| Compound | Space group | System | Functional | Remark | Result |
|---|---|---|---|---|---|
| vacant oxygen site near the boundary between the Al2O3 overlayer and arsenic-terminated In0.5Ga0.5As(001) | - | 1.3 Å into the amorphous Al2O3 from interface 2, the lower As-terminated (001) face of In0.5Ga0.5As against Al2O3, at a site bonded to 3 Al, Fermi level at the VBM of In0.5Ga0.5As, against O2 molecules | HISS | one site in one model; includes a wider rearrangement of the stack; not checked against measurements | formation energy of the +1 charge state 6.18 eV |
| 4H-SiC | - | pair made of substitutional F on the C site and substitutional As on the Si site (F_C–As_Si), 4H phase, charge state +2, on the C site coordinated by 4 Si at 1.89 Å and the Si site coordinated by 4 C at 1.89 to 1.90 Å | r2SCAN meta-GGA | such values missed their lab check | initial-state chemical shift of the C 1s binding energy with respect to the defect-free host, averaged over 2 atoms located 3.3 Å from the center of the defect 1.12 eV; initial-state chemical shift of the Si 2p binding energy with respect to the defect-free host, averaged over 2 atoms located 3.5 Å from the center of the defect 0.72 eV; initial-state chemical shift of the C 1s binding energy with respect to the defect-free host, averaged over 2 atoms located 3.6 Å from the center of the defect 0.72 eV; ΔE_B(C 1s) w.r.t. perfect bulk (initial-state approx., 1 atom, 3.7 Å from defect center) 1.06 eV; ΔE_B(Si 2p) w.r.t. perfect bulk (initial-state approx., 1 atom, 4.1 Å from defect center) 0.70 eV |
| a single Co adatom on Mo(110) with Ru in a quarter of its top layer | - | - | r2SCAN+rVV10 | functionals disagree on its spin; the added element's arrangement is assumed | d_min(adatom–Mo) at the saddle point of the lowest-energy hopping path 2.38 Å; elevation above the unadsorbed surface's outermost atom at the activated state of the easiest hop 1.87 Å; Bader partial charge at the lowest-barrier hop's transition state -0.14 e; absolute value of the Hirshfeld-projected spin moment on the adatom, easiest-hop TS 1.99 μ_B |
| cubic Y2O3 | Ia-3, no. 206 | pair made of substitutional N on the O site and substitutional Ca on the Y site (N_O–Ca_Y), Q = +2, S = 1, Y site, CN 6, avg. d(Y–O) = 2.28 Å, ~C1 | HSE06 hybrid DFT | - | integrated spin density summed over all Ca sites 0.02 electrons; integrated spin density summed over all N sites 1.32 electrons; integrated spin density summed over all O sites 0.62 electrons; integrated spin density summed over all Y sites 0.04 electrons |
| polar orthorhombic (Pca21) Hf0.5Zr0.5O2 with La on 3.12% of the cation sites and F on 1.56% of the anion sites | - | 0 GPa, one Zr16Hf15LaO63F quasirandom supercell, spatially uniform +P to −P switching, tetragonal pathway | HSE06 on r2SCAN+rVV10 geometries | not checked against measurements | energy barrier to polarisation reversal, ΔE_b 54.3 meV per formula unit |
| reaction of MoO2(OH)-NHMoO2OH (a model cluster for the oxidized molybdenum nitride surface) with H2O2 in water that breaks the Mo–N bond without O–O cleavage | - | 3 additional explicit H₂O, etchant at 1 mol L⁻¹, path starting with binding of the new group at the metal center | r2SCAN-D4/SMD//B3LYP-D4 | this method missed its lab check; the change with temperature is unreliable; the metal has fewer neighbors than in many solids, so may react far more easily than its film; the metal may hold too few waters; ωB97M-V's barriers on metals are below measured ones; forms with a further bridge, which can be much lower, were left out | log10 of the per-bond transition state theory rate in s⁻¹ at 80 °C in 1 M etchant 11.9 |
| GaN(0001), with OH on three in four of the top Ga atoms and H2O on the rest | - | reaction O-H* + Si2Cl6 → O-Si(SiCl3)Cl2* + HCl (first ligand exchange; SiCl3 = trichlorosilyl), lateral cell area of 1.05 nm² | RPBE//r2SCAN+rVV10 | not checked against measurements; a more strongly bound state lies off this path; other bonds change too; the polar slab has an unscreened field | adsorption energy prior to reaction, negative for binding 1.32 eV |
| the reaction chd* → cyclo[CH2CHCHCHCHCH]* + H* on Ir(111) precovered with 2.5 Me-amd per nm² | - | 1.61 nm² cell, Me-amd: N,N'-dimethylacetamidinate, chd: 1,3-cyclohexadiene | RPBE//rev-vdW-DF2 | the clean surface's cell may differ in width | TS energy shift, covered minus clean surface, gas-referenced 2.15 eV |